Simulation summary

At the HSE level, a substitutional zinc impurity at the silicon site in alpha-silicon nitride (6c site, 4-fold coordinated by nitrogen, average site–N distance 1.73 Å) (remark: this charge state isn't settled) shows a distance between Zn and its nearest neighbor N in the 0 charge state of 1.88 angstrom, an off-center distance of the Zn dopant, charge state 0 of 0.03 angstrom, a distance between Zn and its nearest neighbor N in the -1 charge state of 1.89 angstrom, an off-center distance of the Zn dopant, charge state -1 of 0.05 angstrom, a distance between Zn and its nearest neighbor N in the -2 charge state of 1.92 angstrom and an off-center distance of the Zn dopant, charge state -2 of 0.04 angstrom.